{"formula": "(210) AlPtY surface", "sg": "Pnma", "xc": "DFT (r2SCAN)", "surface energy [J/m²]": 1.4}
{"formula": "(11-20) Ba3O6Se surface", "sg": "R-3", "xc": "DFT (r2SCAN)", "surface energy [J/m²]": 0.6}
{"formula": "Hf3Zr5N8", "sg": "R-3m", "case": "(01-12) surface", "xc": "DFT (LDA)", "surface energy [J/m²]": 1.8}
{"formula": "BaCaTi2O6", "sg": "Amm2", "case": "(010) surface", "xc": "DFT (r2SCAN)", "surface energy [J/m²]": 1.1}